r2SCAN+rVV10 predicts that a surface O atom (bonded to In, and to Mo of the adsorbate; 1.1 Å above the adsorbate-free surface's top heavy atom) beside the adsorbed product of the step MoO2Cl2 → MoO2Cl* + Cl* on bare bixbyite In2O3(111) (coverage 0.56 per nm²) (remark: the product may have lower forms) has a d_O-In of 2.26 angstrom and an O–Mo(ads) bond length of 1.74 angstrom.